Simulation summary

Q: What does r2SCAN give for lithium silver palladium fluoride (LiAgPdF5) (C2/c)?
A: The magnetic moment is 0.0 μB per atom.

Task: estimate the r2SCAN result for TiMn4Al intermetallic (F-43m).
Answer: magnetic moment 0.0 μB per atom